Within DFT-HSE06, the Pt<sub>i</sub> defect in carbon (C) in Fd-3m is found to have a nearest-neighbour Pt–C distance, charge state +2 of 1.81 Å, a nearest-neighbour Pt–C distance, charge state +1 of 1.81 Å, a nearest-neighbour Pt–C distance, charge state 0 of 1.80 Å, a nearest-neighbour Pt–C distance, charge state -1 of 1.83 Å and a nearest-neighbour Pt–C distance, charge state -2 of 1.83 Å.